antifluorite Li<sub>2</sub>S in Fm-3m, (110) surface plane, 8.0 Å thick layer by vdW-DF => CBM depth below vacuum 1.6 eV
Zr<sub>3</sub>GeO<sub>8</sub> in I-42m, Be at the Ge position, substitution level 1/4 by DD-r²SCANH (remark: doubtful: a hybrid seldom loses a moment, so this one has probably kept a false state from its start) => theoretical maximum gap around the Fermi energy 3.068 eV, theoretical E<sub>gap</sub> (HOMO-LUMO) 1.270 eV, total magnetization of the cell 0.000 μ_B, highest spin magnetic moment among all atomic sites 0.432 μ_B